Calculated properties

HSE06 run on Pd2P4S11O [P2] finished: hole mass (harmonic mean over directions) = 1.008 m_e
r2SCAN run on Na3LiH4S4 [P1], using the Na3LiH4Se4 cell parameters finished: static dielectric constant = 5.3
LAK run on TiTa2Mo6 [P-31m] finished: formation energy = -0.11 eV per atom
r²SCAN+D3(BJ)-ATM run on SrSnP2O8 [C2/m] (remark: doubtful) finished: hole mass (harmonic mean over directions) = 2.067 m_e